At the r²SCAN level, the Lu-Mg-Al compound LuMgAl in P-62m (no spin) shows a bulk modulus of 63 GPa. According to GGA-PBE, MgCu2-type Pt2Y has a bulk modulus of 163 GPa. At the r²SCAN level, rhenium cobalt boride (ReCoB) in Pnma shows a bulk modulus of 374 GPa. According to r2SCAN+U, SrFe2O4 in P21/c has a bulk modulus of 82 GPa. At the r²SCAN level, YbBeSn in P63mc shows a bulk modulus of 61 GPa. At the r²SCAN level, V2CO in R-3m shows a bulk modulus of 246 GPa. According to r²SCAN, NaCuSe in P63/mmc has a bulk modulus of 44 GPa. According to r2SCAN+rVV10, HgSbTe3Tl in Cc has a bulk modulus of 21 GPa. At the GGA-PBE level, beta-lithium gallate shows a bulk modulus of 85 GPa. According to r²SCAN, As2ScTe2V in Imm2 has a bulk modulus of 64 GPa. According to r²SCAN, K2VO2(AsO4) in C2 has a bulk modulus of 35 GPa. According to r²SCAN, Cr2SiB2 in Cmmm has a bulk modulus of 291 GPa. According to r²SCAN, strontium lutetium tantalum oxide (Sr2LuTaO6) in Fm-3m has a bulk modulus of 161 GPa. According to r²SCAN, the La-Yb-Al compound LaYbAl4 in F-43m has a bulk modulus of 69 GPa. According to r²SCAN, the Sc-In compound ScIn9 in C2/m has a bulk modulus of 50 GPa. According to r2SCAN+rVV10, rubidium gold sulfide (Rb5Au3S4) in C2 has a bulk modulus of 17 GPa. At the r2SCAN+U level, BeAl2VO6 in P212121 shows a bulk modulus of 232 GPa. According to r²SCAN, cerium cobalt phosphide (CeCoP) in P6_3/mmc has a bulk modulus of 97 GPa. At the r²SCAN level, the Lu-Ni-Be compound LuNi2Be2 in I4/mmm (no spin) shows a bulk modulus of 124 GPa. According to r²SCAN, Cr4NiB4H in Imm2 has a bulk modulus of 239 GPa. At the r²SCAN level, platinum gold tin antimonide (PtAuSn3Sb3) in P-1 shows a bulk modulus of 78 GPa. At the r²SCAN level, rubidium gallium molybdenum oxide (RbGaMo2O8) in P-3 shows a bulk modulus of 17 GPa. At the GGA-PBE level, terbium iron silicide (TbFeSi2) in Cmcm shows a bulk modulus of 123 GPa. At the r2SCAN+rVV10 level, cesium lutetium sulfide (CsLuS2) in R-3m shows a bulk modulus of 50 GPa.